Calculated properties

r²SCAN+D3(BJ) predicts that NbReS3Se (space group P3m1) has a net magnetization of 0.12 μ_B/atom.

DFT (r2SCAN) predicts that rhombohedral AlCo2La (space group #166) (on the lattice of LaPd2Al) has a net magnetization of 0.81 μ_B/atom.

DFT-PBEsol predicts that tetragonal Au3Mn2Mg (space group #123) (remark: not the ground state) has a net magnetization of 1.35 μ_B/atom.

HSE03 gives B2 PdMn (+5.4% shear strain between [110] and [001]) (remark: not the ground state) a net magnetization of 2.41 μ_B/atom.

HSE12s gives cubic Fe2SrBaS6 (space group #225) a net magnetization of 1.02 μ_B/atom.

TPSS gives tetragonal Cu3WTi4 (space group #123) a net magnetization of 0.25 μ_B/atom.

WC predicts that monoclinic RuRb4O4 (space group #12) has a net magnetization of 0.22 μ_B/atom.

rVV10 gives SnHfV2S8 (space group P2/m) a net magnetization of 0.15 μ_B/atom.

MS-B86bl gives tetragonal Ir2FeTa (space group #119) (remark: not the ground state) a net magnetization of 0.61 μ_B/atom.

vdW-DF-cx predicts that tetragonal AlFeRuTi (space group #119) has a net magnetization of 0.18 μ_B/atom.

DFT (r2SCAN) predicts that monoclinic Pd2Co3Fe (space group #10) has a net magnetization of 1.58 μ_B/atom.

r²SCAN+D4 gives CuCl3 (space group C2/m) (-3.6% uniaxial strain along [001], other dimensions held) a net magnetization of 0.00 μ_B/atom.